DFT results

Formula  Symmetry  Functional  rms atomic displacement of titanium per Cartesian direction at 0 K [Å]  rms atomic displacement of nickel per Cartesian direction at 0 K [Å]  rms atomic displacement of gallium per Cartesian direction at 0 K [Å]  rms atomic displacement of antimony per Cartesian direction at 0 K [Å]
Ti2Ni2GaSb  I-42d  r²SCAN  0.041  0.039  0.039  0.032